Computed values

Compound	Symmetry	Case	Functional	Result
NaAl(PO4)F	C2/c	-	r²SCAN	εs 7.1
S5SeSr6	C2/m	positive charge carriers (holes)	r2SCAN with spin–orbit coupling	absolute Seebeck coefficient S(T = 900 K) at doping level N = 1e+18 cm⁻³ 712 μV K⁻¹; absolute Seebeck coefficient S(T = 900 K) at doping level N = 1e+19 cm⁻³ 514 μV K⁻¹; absolute Seebeck coefficient S(T = 900 K) at doping level N = 1e+20 cm⁻³ 320 μV K⁻¹; absolute Seebeck coefficient S(T = 900 K) at doping level N = 1e+21 cm⁻³ 148 μV K⁻¹